Simulation summary

formula & case & method & remark & result \\
\hline
parallel-plate capacitor of wurtzite-type AlN(0001) with both Al(111) plates grounded & 8 cation planes thick, fcc Al strained to fit the film, abrupt single-domain model, polarized from bottom to top, with one N moved from the film's outermost layer into the electrode at the bottom interface, one per 58 Å², neutral cell & PBEsol on r2SCAN+rVV10 geometries & not checked against measurements; an electrode reconstructed & energy to remove that N from the film and insert it into the electrode 1.53 eV \\
amorphous In-Ga-Zn oxide (In:Ga:Zn = 5:1:6) & Zn atom (bonded to 5 O; 3.03 Å from the defect) at an O vacancy holding one H (charge -1; as H on metal; the missing O was bonded to 2 In and 2 Zn; nearest metals Zn at 1.8 Å, In at 2.0 Å, Zn at 2.3 Å, In at 2.7 Å and In at 3.7 Å) & r²SCAN & such values missed their lab check; a learned potential made the glass; it may ionize in a larger cell; metals trap two of the electrons, and in HSE06 such forms are almost never as stable as charge +1 & ⁶⁷Zn quadrupolar coupling constant C_Q 18.3 MHz; quadrupolar asymmetry parameter ηQ 0.88 \\
OH-terminated amorphous SiO2 (4.1 OH/nm²) & reaction O-H* + O-SiH2(NHtBu)* → (O)2SiH2* + tBuNH2 (later ligand exchange; following O-H* + SiH2(NHtBu)2 → O-SiH2(NHtBu)* + tBuNH2; the grafted Si is bonded to one O of the surface), 1.45 nm² surface cell & RPBE//r2SCAN+rVV10 & r2SCAN+rVV10 missed its lab check on barriers; may be largely strain; one patch of a glass that a learned potential made & Ea from the start of the path 0.54 eV; activation energy of the reverse reaction starting from the adsorbed products 0.30 eV; overall energy barrier including desorption (largest rise from any state to a later one) 0.68 eV \\
GeCl4 + SiH(CH3)3 → GeHCl3 + SiCl(CH3)3 (gas-phase ligand exchange) & - & transition-state theory with Eckart tunneling on PBE0-D3(BJ)//ωB97X-D3(BJ) & not checked against measurements & log10(k∞/cm³ molecule⁻¹ s⁻¹) at 100 °C -32.8; log10(k∞/cm³ molecule⁻¹ s⁻¹) at 200 °C -28.9; log10(k∞/cm³ molecule⁻¹ s⁻¹) at 300 °C -26.3; log10(k∞/cm³ molecule⁻¹ s⁻¹) at 400 °C -24.5 \\